r2SCAN run on tau-boride Ti3Ni20B6 finished: states at the Fermi level = 0.72 per eV per atom
r2SCAN run on Cu2 Ga1 Ni1 Y1 in No. 44 finished: states at the Fermi level = 0.55 per eV per atom
r2SCAN run on Ba1 Cu1 Ir1 Ni1 in No. 160 finished: states at the Fermi level = 0.42 per eV per atom
r2SCAN run on B7 Cr1 Y3 in No. 63 finished: states at the Fermi level = 0.18 per eV per atom
r2SCAN run on Al1 Ca1 Ir2 Ta1 in No. 119 finished: states at the Fermi level = 0.69 per eV per atom
r2SCAN run on Co1 Rh5 Y6 in No. 65 finished: states at the Fermi level = 0.33 per eV per atom
r2SCAN run on Ni1 Pt1 Y1 in No. 74 finished: states at the Fermi level = 0.45 per eV per atom
r2SCAN run on Ir1 Ta1 V2 in No. 131 finished: states at the Fermi level = 0.51 per eV per atom
r2SCAN run on La2NiGa2 in C2/m finished: states at the Fermi level = 0.76 per eV per atom
r2SCAN run on Ir4 La2 Mg1 Sb3 in No. 115 finished: states at the Fermi level = 0.41 per eV per atom
r2SCAN run on Au1 Ge4 Rh3 Y2 in No. 115 finished: states at the Fermi level = 0.52 per eV per atom
r2SCAN run on Al5 Au3 Mg2 in No. 36 finished: states at the Fermi level = 0.25 per eV per atom
r2SCAN run on Mg4ZnSn3 in P4/mmm finished: states at the Fermi level = 0.36 per eV per atom
r2SCAN run on Ni8 Sc3 Sn1 in No. 160 finished: states at the Fermi level = 0.82 per eV per atom
r2SCAN run on Ra2CaReO6 in Fm-3m finished: states at the Fermi level = 0.34 per eV per atom
r2SCAN+rVV10 run on P in No. 53 finished: states at the Fermi level = 0.009 per eV per atom